Calculated properties

pristine (0001) surface of hexagonal La2O3, ordered monolayer of the carboxylic acid C7H6O2 (R-COOH → RCOO* + H*, R = phenyl, H* on a surface anion), areal density 4.99 nm⁻², 2-molecule supercell by BEEF-vdW on rev-vdW-DF2 geometries (remark: this kind of calculation missed its lab check; such changes were mostly too negative; includes a rearrangement of the surface) => change in work function on coating (the step in the vacuum level, with no band bending) -0.77 eV
atomic I adsorbed on Rh(111) precovered with 9.9 F per nm², 1.01 nm² cell by RPBE//rev-vdW-DF2 (remark: the same calculation in rev-vdW-DF2 missed its lab check on clean surfaces) => adsorption energy (negative if bound) -1.95 eV, change in adsorption energy from the clean surface (positive if weaker) 0.69 eV
CoCl2 on Si-terminated CoSi2(111) with 5.4 preadsorbed CH3 per nm², 1.12 nm² of surface per periodic cell by r²SCAN+rVV10//rev-vdW-DF2 (remark: the same calculation in rev-vdW-DF2 missed its lab check on clean surfaces; the surface itself rearranges; the layer rearranges into a lower form than its reference) => adsorption energy (negative if bound) -3.33 eV, change in adsorption energy from the clean surface (positive if weaker) -0.34 eV
amorphous oxide of Ga and Zn in the atomic ratio 2:1, 11 O atoms (those within 4 Å of the defect) at an O vacancy (charge 0; the missing O was bonded to 2 Ga and 1 Zn; nearest metals Ga at 1.4 Å, Ga at 1.5 Å, Zn at 2.1 Å, Zn at 3.1 Å and Ga at 3.1 Å) by r²SCAN (remark: not checked against measurements; a learned potential made the glass) => mean initial-state O 1s binding-energy shift (relative to the same atoms without the defect) -0.03 eV
Ru(0001), with a quarter layer of O in hcp hollows (2×2), band of the antisymmetric C-H stretch of CH3 bonded to N (the higher in wavenumber of 2 such; 9 modes per cell) at the reacting site after the step Ti(NMe2)4 → Ti(NMe2)3* + NMe2*, cell covering 1.0 square nanometres by PBEsol (remark: the product may have lower forms) => mean length of the stretching bonds 1.106 Å
hydroxylated β-Ga2O3(010) with 5.8 terminal and 5.8 bridging OH/nm², reaction O-Sn(iPr)(NMe2)2* + H2O → O-Sn(iPr)(NMe2)(OH)* + HNMe2 (co-reactant's ligand exchange; following O-H* + Sn(iPr)(NMe2)3 → O-Sn(iPr)(NMe2)2* + HNMe2; the grafted Sn is bonded to one O and two OH of the surface), cell cross-section 1.37 nm² parallel to the surface by HSE06-D3(BJ)//r²SCAN+rVV10 (remark: not checked against measurements; the reference surface relaxed to a lower form) => adsorption energy before reaction (negative if bound) -0.94 eV, reaction energy (from the separated reactants to the separated products, at the best site found) -1.10 eV, reaction energy (from the separated reactants to the adsorbed products, before desorption) -0.42 eV
Zn substituting for Ru at the Σ3 (111)[1-10] symmetric tilt grain boundary in CsCl-type RuAl, solute coverage 6.49 atoms/nm² by r²SCAN + Landauer transport (remark: this method missed its lab check on pure metals' clean boundaries; may not be converged) => specific resistance added to the clean boundary's 0.63 fΩ m², specific resistance 2.14 fΩ m², mean electron reflection probability 74.8 %, Landauer conductance per area 0.3501 ×10¹⁵ S/m²
the gas-phase ligand exchange Sc(N(CH3)2)3 + BH3 → ScH(N(CH3)2)2 + BH2N(CH3)2 by ωB97X-D3(BJ) => Sc-H distance (new bond in the first product) 1.87 Å, Sc-H Mayer bond order (new bond in the first product) 0.95, Hirshfeld charge on the Sc in the first product 0.64 e, B-N distance (new bond in the second product) 1.39 Å, B-N Mayer bond order (new bond in the second product) 1.45, Hirshfeld charge on the B in the second product 0.10 e
BPSG dielectric containing three boron and two phosphorus atoms per 14 silicon atoms (represented by Si28B6P4O75), reaction B-O + CH3OH → B-OCH3 + H-O of one molecule with one B-O bond, mean of representative bonds, n = 3 by r²SCAN+rVV10 (remark: barely checked against measurements; the glass is a bond-switching model; probably about 0.2 eV too low, to judge by coupled cluster on molecules; at some sites the attacked bond doesn't fully break; at some sites it includes the molecule's move from another atom, where it may react more easily) => activation barrier (from the molecule's lowest state beside the bond) 1.62 eV
the gas-phase ligand exchange Si(CH3)2(OCH3)2 + Al(CH3)3 → Si(CH3)3(OCH3) + Al(CH3O)(CH3)2 by transition-state theory with Eckart tunneling on PW6B95-D3(BJ)//ωB97X-D3(BJ) (remark: not checked against measurements) => log10 of the rate constant in cm³ molecule⁻¹ s⁻¹ (100 °C, high-pressure limit) -22.0, log10 of the rate constant in cm³ molecule⁻¹ s⁻¹ (200 °C, high-pressure limit) -20.8, log10 of the rate constant in cm³ molecule⁻¹ s⁻¹ (300 °C, high-pressure limit) -20.0, log10 of the rate constant in cm³ molecule⁻¹ s⁻¹ (400 °C, high-pressure limit) -19.4
single cobalt adatom on Mo(110) whose surface layer is a quarter Zn by transition-state theory on PBEsol with r²SCAN+rVV10's prefactor (remark: not checked against measurements; the added element's arrangement is assumed) => rate per path of hopping in the easiest direction (25 °C) 0.0012 s⁻¹, rate per path of hopping in the easiest direction (100 °C) 1.4 s⁻¹, rate per path of hopping in the easiest direction (250 °C) 4600 s⁻¹, rate per path of hopping in the easiest direction (400 °C) 400000 s⁻¹
transition state for the gas-phase protolysis reaction SiBrI3 + HI → SiI4 + HBr, on the S = 0 spin surface by ωB97X-D3(BJ) => magnitude of the imaginary frequency 440 cm-1, Br-I distance (additional bond between the two reactants) 3.31 Å, Br-I Mayer bond order (additional bond between the two reactants) 0.12, total Hirshfeld charge on the first reactant's atoms 0.04 e
ordered Hf0.5Zr0.5O2 in Pc, no. 7, pair made of tantalum on the hafnium site and hydrogen in an interstitial position, net spin moment: 0 μB for charge 0, 1 μB for charge -1, metastable defect configuration for charge -1 by HISS (remark: the host also self-traps holes; such values missed their lab check) => vertical emission energy if radiative (hole capture at charge -1) 4.38 eV, vertical photoionization energy (hole release from charge 0) 6.32 eV
a-Al2O3 (7.2 OH/nm²), N atom (in C8H25N4Zr; bonded to 2 C and Zr; one of 3 alike) of reacted Zr(NMe2)4 (turned into C8H25N4Zr (with H from the slab, on O)), adsorbed at a surface density of 0.45 × 10¹⁴ per cm² by r²SCAN+rVV10 (remark: one small patch, and a learned potential made the glass; the surface is metastable, as it has a lower form; other products may be lower) => bond length N-C 1.45 Å, bond length N-Zr 2.06 Å, height above the adsorbate-free surface's top heavy atom 2.0 Å
OH adsorbed on GaAs(110), with one OH on each top Ga and one H on each top As, coverage 0.74 per nm², reacted: OH2 (with H from the surface, unbound) by r²SCAN+rVV10 (remark: not checked against measurements; the surface is metastable, as it has a lower form; other products may be lower) => reactive adsorption energy from the gas (negative if exothermic) -2.74 eV
pristine Cu(100), C atom (bonded to 3 H and Si; one of 3 alike) of intact adsorbed SiMe3(NMe2), adsorbed at a surface density of 0.99 × 10¹⁴ per cm² by PBEsol ΔSCF on r²SCAN+rVV10 geometries (remark: not checked against measurements; the hole is probably overscreened in this small cell) => core-level C 1s binding-energy shift (relative to C bonded to 3 H and Si in gaseous SiMe3(NMe2), after adding the adsorbate-free surface's work function) -0.70 eV
one Cl atom on free-standing pristine monolayer 1H-WSe2 by r²SCAN+rVV10 (remark: bonds of the sheet break open; new bonds form within the sheet; the atom probably desorbs more easily than it passes) => zero-point correction to the barrier to pass through the sheet from where it lands 0.02 eV
amorphous HfO2 with 6.7 F per nm², Cl atom (bonded to H, and to Hf of the surface; donating an H bond to F) of intact adsorbed HCl, coverage 0.84 per nm² by PBEsol ΔSCF on r²SCAN+rVV10 geometries (remark: its lab check passed, but had no case like this; one small patch, and a learned potential made the glass; the surface is metastable, as it has a lower form; at best metastable, as a reacted form is lower) => core-level Cl 2p3/2 binding energy (from the vacuum level of the adsorbate-free surface, calibrated to one measured line) 206.86 eV
w-aluminum nitride, pair made of scandium on the aluminum site and a vacant nitrogen site, charge +2, spin 1/2, about Cs symmetry, nucleus: Sc with 3 N at 2.01 to 2.06 Å, part of the defect and with the most spin by HSE06 (remark: not checked against measurements) => quadrupole coupling eQVzz/h of ⁴⁵Sc -29.1 MHz, field-gradient asymmetry η 0.27
elemental silver in Fm-3m, no. 225, aluminum diffusing by the vacancy mechanism, occupying the Ag lattice site, associated with a missing Ag atom by optB86b-vdW on r²SCAN geometries (remark: the same calculation in r2SCAN missed its lab check on differences between solutes) => activation energy of diffusion with equilibrium vacancies 1.45 eV, activation energy of diffusion at a fixed vacancy concentration 0.50 eV
B2H6/Cu2O(111), clean surface, associative (non-dissociative) adsorption at 0.81 nm⁻² by rev-vdW-DF2//r²SCAN+rVV10 (remark: not checked against measurements; at best metastable, as a reacted form is lower in r2SCAN+rVV10) => adsorption energy (negative if bound) -0.66 eV
amorphous oxide of In and Ga in the atomic ratio 1:2, O atom (bonded to 2 In and 1 Ga; 2.92 Å from the defect) at an O vacancy (charge +2; the missing O was bonded to 2 In and 1 Ga; nearest metals In at 2.2 Å, In at 2.3 Å, Ga at 2.8 Å, Ga at 3.3 Å and Ga at 3.5 Å) by HSE06 on r²SCAN geometries (remark: such values missed their lab check; a learned potential made the glass; includes a lasting rearrangement of the glass) => quadrupole coupling C_Q of ¹⁷O 6.31 MHz
CH3C(O)OOH + SiF3(SiF3) reaction yielding CH3COOH + SiF3(OSiF3) in water, un-ionized molecules at 1 M in pure water, without explicit solvation by DLPNO-CCSD(T)/CBS//B3LYP-D4 plus ωB97M-V/SMD solvation (remark: checked against only a few measurements) => Gibbs energy of reaction at 25 °C -600.6 kJ/mol
Si substituting for Se in free-standing monolayer GaSe by r²SCAN+rVV10 + spin-orbit coupling (remark: such values missed their lab check) => transition level above valence band (+2/+1) -0.98 eV, transition level below conduction band (+2/+1) 3.55 eV, transition level relative to the vacuum level (+2/+1) -7.04 eV, transition level above valence band (+1/0) -0.12 eV, transition level below conduction band (+1/0) 2.69 eV, transition level relative to the vacuum level (+1/0) -6.18 eV